Computed values

| compound | space group | case | functional | remark | result |
|---|---|---|---|---|---|
| Co7Al | Fm-3m | neutral B interstitial, 32-atom cell | PBEsol+DMFT | - | max. long-lived d moment (PM state) 0.676 μB; max. instantaneous d moment 1.615 μB |
| manganese monoselenide (11-20) | P6_3/mmc, No. 194 | 5.6 Å film | PBEsol+DMFT | not the ground state | max. long-lived d moment (PM state) 4.234 μB; max. instantaneous d moment 4.302 μB |
| Co3GaAl2 | P4/mmm | Hg substituting for Ga, 1 in 4 | PBEsol+DMFT | - | max. long-lived d moment (PM state) 0.166 μB; max. instantaneous d moment 1.347 μB |
| YRuSi (1 0 0) | P4/nmm, No. 129 | 6.2 Å film | PBEsol+DMFT | - | max. long-lived d moment (PM state) 0.091 μB; max. instantaneous d moment 1.446 μB; quasiparticle mass enhancement 1.065 |
| Mg2MnAu9 | P4/mmm | neutral Au-on-Mg antisite, 24-atom cell | PBEsol+DMFT | - | max. long-lived d moment (PM state) 3.813 μB; max. instantaneous d moment 3.886 μB |
| MnPt8 | I4/mmm, No. 139 | - | PBEsol+DMFT | - | max. long-lived d moment (PM state) 3.900 μB; max. instantaneous d moment 4.014 μB |
| CaNi2SiAs | I4mm, No. 107 | gallium replacing arsenic, 1 in 5 | PBEsol+DMFT | - | max. long-lived d moment (PM state) 0.073 μB; max. instantaneous d moment 0.968 μB |
| In7NiSe8 | P3m1 | close pair | PBEsol+DMFT | - | max. long-lived d moment (PM state) 0.818 μB; max. instantaneous d moment 1.045 μB |
| RhPtGe2 | Pmn21 | - | PBEsol+DMFT | - | max. long-lived d moment (PM state) 0.000 μB; max. instantaneous d moment 1.171 μB; quasiparticle mass enhancement 1.038 |
| Fe2Al3 | I4/mmm | (001) surface, 7.1 Å film | PBEsol+DMFT | - | max. long-lived d moment (PM state) 0.257 μB; max. instantaneous d moment 1.626 μB; quasiparticle mass enhancement 1.419 |
| CuO2Br | R-3m | (11-20) surface, 6.3 Å film | PBEsol+DMFT | - | max. long-lived d moment (PM state) 0.541 μB; max. instantaneous d moment 0.967 μB; quasiparticle mass enhancement 2.040 |
| Hf3Mn2Ag (1 1 0) | P4/mmm, No. 123 | 4.4 Å film | PBEsol+DMFT | - | max. long-lived d moment (PM state) 1.156 μB; max. instantaneous d moment 2.248 μB; quasiparticle mass enhancement 1.923 |